{"compound": "B5P2AsSb2", "space_group": "P1", "system": "P1 order with 44% unlike pairs", "method": "LAK", "remark": "doubtful: it includes the strain energy of another functional's geometry", "ΔE relative to the C2 configuration [meV per atom]": 6.918}
{"compound": "LiPbCoH6", "space_group": "P3m1", "method": "MGGAC", "calculated Eg [eV]": 2.1}
{"compound": "C2H2BClF3N", "space_group": "P-1", "system": "at 0.5 GPa", "method": "HSE06+D3(BJ)", "remark": "doubtful", "hole effective mass (harmonic mean over directions) [m_0]": 5.052}
{"compound": "uranium ruthenium boride (URu4B)", "space_group": "P6/mmm, #191", "method": "MACE-MPA-0 (machine-learned potential)", "remark": "without LO-TO splitting", "highest-frequency Γ mode without LO–TO splitting [cm⁻¹]": 685}
{"compound": "SnPTe3", "space_group": "P21/m, #11", "method": "BEEF-vdW", "calculated Eg [eV]": 0.0}
{"compound": "LuSbO4", "space_group": "I41/a, #88", "method": "r2SCAN+D3(BJ)", "minimum optical phonon frequency ω_min at the Γ point (imaginary modes negative) [cm⁻¹]": 61.63, "direction-averaged optical dielectric constant": 4.241, "static refractive index n(0) averaged over directions": 2.059, "linear birefringence (e-ray index minus o-ray index)": -0.046}
{"compound": "YInTa2O8", "space_group": "P2", "method": "r2SCAN", "threshold energy for strong absorption (10 per micrometer) [eV]": 4.841, "optical reflectivity at a wavelength of 589 nm [%]": 13.62, "real part of the complex refractive index at 589 nm": 2.170, "imaginary part of the refractive index at 589 nm": 0.000, "real part of the complex refractive index at 193 nm": 2.473, "imaginary part of the refractive index at 193 nm": 1.452}
{"compound": "Ta3N5", "space_group": "Cmcm", "system": "+3% uniaxial strain along [100], other dimensions held", "method": "PBEsol", "electron effective mass m* [m_0]": 0.40}
{"compound": "L12 Ni3Si", "system": "-1% biaxial strain in the (110) plane", "method": "AM05", "V/N [Å³ per atom]": 10}
{"compound": "La2Pd4Pt2Al", "space_group": "C2/m", "system": "+3.6% uniaxial strain along [001]", "method": "HSE06", "calculated Eg [eV]": 0.0}
{"compound": "ScHf2NbO8", "space_group": "I-4m2", "method": "r2SCAN", "hole effective mass (harmonic mean over directions) [m_0]": 2.670}
{"compound": "cerium bismuth telluride (CeBiTe)", "space_group": "P4/nmm, #129", "method": "PBEsol", "V/N [Å³ per atom]": 30}